{"compound": "InZr2N3", "space_group": "P-3m1, #164", "method": "r2SCAN", "average volume per atom [A^3/atom]": 14.4}